r2SCAN+rVV10 run on Sn2MoTe5 (space group No. 2) finished: density = 6.39 g/cm³, energy above competing phases = 156 meV/atom, cohesive energy = 3.29 eV/atom, states at Fermi level = 0.10 per eV per atom
r2SCAN+rVV10 run on RbPbCl3 (space group No. 63) finished: density = 4.27 g/cm³, energy above competing phases = 21 meV/atom, cohesive energy = 3.37 eV/atom